PBEsol + Boltzmann transport with a constant mean free path run on CaPtP (Pmc21), structure optimized with r2SCAN, axes chosen so that b > c > a (remark: the same calculation in r2SCAN missed its lab check; it has a gap, or nearly one, in some functional, so may be no metal; so anisotropic that a polycrystal's value can lie far from the mean) finished: apparent carrier density from the size of the mean Hall coefficient at 295 K = 0.550 ×10²² cm⁻³, Hall mobility at 295 K per nm of mean free path = 0.799 cm²/(V s)
TASK run on dangling bond on an N atom bonded to two Si, near the Si4O5N2–Si(001) interface, 3.7 Å into the a-Si4O5N2 from interface 2 (remark: one site in one model; shallow levels aren't counted) finished: stable charge across the gap of Si = -1 e